Computed values

Li2CdSiO4 (C2221), +1% uniaxial strain along [001]; PBE; energy relative to the unstrained structure 0.266 meV atom⁻¹; uniaxial stress σ (positive in tension) 0.821 GPa
TaNb2CN2 (Imm2, orthorhombic), biaxial ε∥ = +3%, (001) plane; MACE-MPA-0 (machine-learned potential); energy relative to the unstrained structure 23.32 meV atom⁻¹; average in-plane stress (tensile positive) 10.61 GPa
InPO3 (R3m, rhombohedral), uniaxial strain ε = +1.5% along [11-20]; rev-vdW-DF2; energy relative to the unstrained structure 0.783 meV atom⁻¹; uniaxial stress σ (positive in tension) 1.710 GPa
SrPSe3 (P21/c, monoclinic), biaxial ε∥ = +1.5%, (001) plane; PBE; energy relative to the unstrained structure 1.002 meV atom⁻¹; average in-plane stress (tensile positive) 0.517 GPa
β-quartz SiO2, biaxial ε∥ = +1.5%, (10-10) plane; BKS (force field); energy relative to the unstrained structure 4.491 meV atom⁻¹; average in-plane stress (tensile positive) 3.478 GPa
ordered Sc2FeIn0.5Al0.5 (Pmmm, orthorhombic), ε_biax = +2.4% in the (010) plane, all other strains zero; MACE-MPA-0 (machine-learned potential); energy relative to the unstrained structure 11.82 meV atom⁻¹; average in-plane stress (tensile positive) 4.051 GPa
WSeTe (P63mc, hexagonal), ε_biax = -2.25% in the (0001) plane, all other strains zero; PBE+D3(BJ); energy relative to the unstrained structure 14.67 meV atom⁻¹; average in-plane stress (tensile positive) -5.017 GPa
CdHg5Te6 (P31m, trigonal), shear strain of +2.25% between the [1-100] and [0001] directions; Stillinger-Weber (force field) (remark: doubtful: the cell may not be fully relaxed); energy relative to the unstrained structure 0.737 meV atom⁻¹